First-principles data

the aqueous oxidation of the Si-Si bond of SiH(SiH3)F-SiH3 (a cluster model of silicon) by HO2⁻, 3 further explicit waters, etchant at 1 mol/L, multistep oxidation; ωB97M-V/C-PCM//B3LYP-D4 (remark: this method missed its lab check; rough, as its top isn't a saddle); ΔG‡ at 25 °C (maximum rise in G from the reactants or any prior on- or off-path minimum): 44.9 kJ mol⁻¹; log10 of the pseudo-first-order Eyring rate constant per bond in s⁻¹ at 25 °C and 1 mol/L etchant: 4.9
aqueous-phase Si–F bond scission in Si(OH)3-F by water (aided by H3PO4), explicit solvation by 3 further H2O, 1 mol dm⁻³ etchant, by an associative mechanism; ωB97M-V/C-PCM//B3LYP-D4 (remark: this method missed its lab check); Δ‡G at 25 °C (greatest increase from the reactants or any preceding local minimum): 79.7 kJ mol⁻¹; log10 of the pseudo-first-order Eyring rate constant per bond in s⁻¹ at 25 °C and 1 mol/L etchant: -1.2
Si-N bond breaking in silicon nitride (modeled by the cluster Si(NHSiH3)2F-NHSiH3) by H2O with assistance from F⁻ in aqueous solution, explicit solvation by 3 further H2O, 1 mol dm⁻³ etchant, by an associative mechanism; ωB97M-V/SMD//B3LYP-D4 (remark: this method missed its lab check; ωB97M-V's Si-N barriers are far below those from measured etch rates); Δ‡G at 25 °C (greatest increase from the reactants or any preceding local minimum): 61.4 kJ mol⁻¹; log10 of the pseudo-first-order Eyring rate constant per bond in s⁻¹ at 25 °C and 1 mol/L etchant: 2.0; dilute-limit log k at 25 °C (k = second-order Eyring rate constant per bond in M⁻¹ s⁻¹): 2.0
neutral aqueous hydrolysis of SiHF2–GeH3 (a cluster mimicking SiGe) at the Si–Ge bond, associative mechanism in pure water, 3 extra explicit H2O, alternative to the lowest-energy path found; DLPNO-CCSD(T)/CBS//B3LYP-D4 plus ωB97M-V/SMD solvation (remark: this method missed its lab check; ωB97M-V's barriers for Ge and SiGe are far above those from measured etch rates); Δ‡G at 25 °C (greatest increase from the reactants or any preceding local minimum): 79.1 kJ mol⁻¹